formula  system  theory  remark  result
W (110), bare  reaction [C2H3O2]* + Ta(NMe2)5 → NMe2* + [C2H3O2]Ta(NMe2)4* (Ta(NMe2)5 = pentakis(dimethylamido)tantalum) at a full inhibitor layer of acetic acid (bound by AcOH → C2H3O2* + ½ H2; 7.4 per nm²), less one molecule per cell,, 1.48 nm² supercell, gas pressure 10 Pa  transition-state theory on r²SCAN+rVV10  not checked against measurements; from a constrained structure, not a true saddle; the final products' energy is unknown; with estimated vibrations  log10 of the net rate per site in s⁻¹, ignoring competing reactions (150 °C) -96.0; log10 of the net rate per site in s⁻¹, ignoring competing reactions (250 °C) -78.9; log10 of the net rate per site in s⁻¹, ignoring competing reactions (350 °C) -67.2
a-SiO2 slab with 4.1 surface OH per nm²  reaction Mo(cht)(CO)3 → Mo(cht)(CO)2* + CO (Mo(cht)(CO)3 = tricarbonyl(cycloheptatriene)molybdenum) at a full inhibitor layer of acetic acid (bound by AcOH + OH* → C2H3O2* + H2O; 3.4 per nm²), 1.45 nm² supercell, gas pressure 10 Pa  transition-state theory on ωB97M-V//r²SCAN+rVV10  not checked against measurements; a spectator ligand has slipped on or left its metal; a structure isn't fully relaxed; from a constrained structure, not a true saddle; one patch of a glass that a learned potential made; the separated products may be too high; the slab has a lower form; with estimated vibrations  log10 of the net rate per site in s⁻¹, ignoring competing reactions (150 °C) -20.0; log10 of the net rate per site in s⁻¹, ignoring competing reactions (250 °C) -16.4; log10 of the net rate per site in s⁻¹, ignoring competing reactions (350 °C) -14.0
amorphous Al2O3 with 7.2 OH per nm²  reaction O-[C2H5]* + MoO2Cl2 → O-MoO2Cl* + [C2H5]Cl at a full inhibitor layer of iodoethane (bound by EtI + H* → C2H5* + HI; 4.5 per nm²), 1.11 nm² cell, gas at 10 Pa  transition-state theory on HSE06-D3(BJ)//r²SCAN+rVV10  not checked against measurements; from a constrained structure, not a true saddle; one patch of a glass that a learned potential made; the slab has a lower form; with estimated vibrations  log10 of the net rate per site in s⁻¹, ignoring competing reactions (250 °C) -7.5; log10 of the net rate per site in s⁻¹, ignoring competing reactions (400 °C) -6.1; log10 of the net rate per site in s⁻¹, ignoring competing reactions (550 °C) -5.1
amorphous Si3N4 with 4.3 NH2 and 4.3 NH per nm²  reaction C2H3O2* + H2O → AcOH + OH* at a full inhibitor layer of acetic acid (bound by AcOH + NH2* → C2H3O2* + NH3; 4.3 per nm²), 1.16 nm² cell, gas at 10 Pa  transition-state theory on rev-vdW-DF2//r²SCAN+rVV10  r2SCAN+rVV10 missed its lab check on layers' densities and losses; its edge-sharing tetrahedra may be unusually reactive; one patch of a glass that a learned potential made; the loss may only thin the layer; the saddle covers only part of the step; the slab has a lower form; the top comes before the co-reactant splits  log10 of the net rate per site in s⁻¹, ignoring competing reactions (150 °C) -4.9; log10 of the net rate per site in s⁻¹, ignoring competing reactions (250 °C) -4.0; log10 of the net rate per site in s⁻¹, ignoring competing reactions (350 °C) -3.4; log10 of the net rate per site in s⁻¹, ignoring competing reactions (450 °C) -2.9
Ru (0001), bare  reaction Hf(NMe2)4 → Hf(NMe2)3* + NMe2* (Hf(NMe2)4 = tetrakis(dimethylamido)hafnium) at a full inhibitor layer of CF3COOH (bound by CF3COOH → C2O2F3* + ½ H2; 6.3 per nm²), less one molecule per cell,, 1.57 nm² supercell, gas pressure 10 Pa  transition-state theory on rev-vdW-DF2//r²SCAN+rVV10  not checked against measurements; the adsorbed precursor is ionized, so this holds only at about one per cell; the inhibitors move aside, over an unknown barrier; with estimated vibrations  log10 of the net rate per site in s⁻¹, ignoring competing reactions (150 °C) -23.8; log10 of the net rate per site in s⁻¹, ignoring competing reactions (250 °C) -20.6; log10 of the net rate per site in s⁻¹, ignoring competing reactions (350 °C) -18.3
a-HfO2 slab with 6.7 surface OH per nm²  reaction O-H* + HfCl4 → O-HfCl3* + HCl at a full inhibitor layer of pyrrole (bound by pyrrole + OH* → C4H4N* + H2O; 3.3 per nm²), less one molecule per cell,, 1.19 nm² supercell, gas pressure 10 Pa  transition-state theory on r²SCAN+rVV10  not checked against measurements; one patch of a glass that a learned potential made; with estimated vibrations  log10 of the net rate per site in s⁻¹, ignoring competing reactions (150 °C) -4.0; log10 of the net rate per site in s⁻¹, ignoring competing reactions (250 °C) -0.8; log10 of the net rate per site in s⁻¹, ignoring competing reactions (350 °C) 1.5